DFT results

[rVV10] PN2F5 in P1, at 1.5 GPa (remark: doubtful): lattice constant a = 4.509 Å, lattice constant b = 4.771 Å, lattice constant c = 5.332 Å, change in volume = -11.88 %
[DFT (LDA)] Al3Fe2Mn in Cmmm, on the lattice of MnFe2Ga3: magnetic moment = 0.0 μB/atom